First-principles data

When tetrakis(dimethylamido)hafnium adsorbed on a full inhibitor layer of pinacolborane (bound by HBpin + H* → BC6H12O2* + H2; 3.3 per nm²), less one molecule per cell, on amorphous HfO2 surface with an OH density of 6.7 nm⁻² (simulation cell cross-section 1.19 nm²) is calculated with transition-state theory on rev-vdW-DF2//r2SCAN+rVV10 (remark: not checked against measurements; one patch of a glass that a learned potential made; with estimated vibrations), the Arrhenius activation energy for molecular desorption (250 °C) is 0.71 eV, the 150 °C rate constant for desorption as the intact molecule, as log10(k/s⁻¹) is 10.6 and the 250 °C rate constant for desorption as the intact molecule, as log10(k/s⁻¹) is 12.2.

When H2 adsorbed on amorphous MoO3 with 4.1 OH per nm² (a model of molybdenum's native oxide), carrying the product of O-H* + Ru(tmm)(CO)3 → O-Ru(CO)3(tmm·H)* (1.46 nm² cell) is calculated with transition-state theory on HSE06-D3(BJ)//r2SCAN+rVV10 (remark: not checked against measurements; one patch of a glass that a learned potential made), the Arrhenius activation energy for molecular desorption (250 °C) is 0.13 eV, the 150 °C rate constant for desorption as the intact molecule, as log10(k/s⁻¹) is 10.9, the 250 °C rate constant for desorption as the intact molecule, as log10(k/s⁻¹) is 11.2, the 350 °C rate constant for desorption as the intact molecule, as log10(k/s⁻¹) is 11.4 and the 450 °C rate constant for desorption as the intact molecule, as log10(k/s⁻¹) is 11.5.